First-principles data

compound  case  functional  remark  result
Ge dangling bond (back-bonds to two Ge and one Si) near the interface of SiO2 on strain-relaxed Si0.25Ge0.75(001)  at a depth of 0.5 Å in the Si0.25Ge0.75 from interface 2  r2SCAN meta-GGA  one site in one model; shallow levels aren't counted  stable charge with the Fermi level at the VBM of Si0.25Ge0.75 0.00 e; stable charge with the Fermi level at the CBM of Si0.25Ge0.75 -1 e
reduced-density amorphous InGaZnO4 (ρ = 5.24 g cm⁻³)  O atom (neighbours Ga at 1.82 Å (which has 4 O), In at 2.08 Å (4 O), In at 2.18 Å (6 O); 2.75 Å from the defect) at an O vacancy (charge +1; the missing O was bonded to 1 In, 1 Ga and 1 Zn; nearest metals In at 1.8 Å, Zn at 2.1 Å, Ga at 2.8 Å, In at 3.0 Å and Ga at 3.3 Å)  r2SCAN meta-GGA  a learned potential made the glass; this form is never the stable one in HSE06  net s spin on the atom (in its PAW sphere) 0.006 electrons; net p spin on the atom (in its PAW sphere) 0.059 electrons
beta-Ga2O3  substitutional Cu impurity at the Ga site, charge +1, spin 3/2, on the Ga site with 6 O at a mean 2.00 Å, about Cs symmetry, nucleus: O with 3 Ga at 1.86 to 2.08 Å and 1 Cu at 2.03 Å, 2.03 Å from the atom with the most spin, mean of 2 alike  PBEsol on HSE06 geometries  not a gapped ground state in this method  isotropic ¹⁷O hyperfine coupling a -14.1 MHz; axial ¹⁷O hyperfine coupling b (A∥ = a + 2b) -7.93 MHz; quadrupole coupling eQVzz/h of ¹⁷O -2.66 MHz; net spin on the atom (in its Voronoi cell) 0.145 electrons
the gas-phase dissociative ionization e⁻ + MoCl → Mo⁺ + Cl + 2 e⁻  -  r²SCAN-D4//ωB97X-D3(BJ)  not checked against measurements  thermochemical threshold energy at 0 K 11.25 eV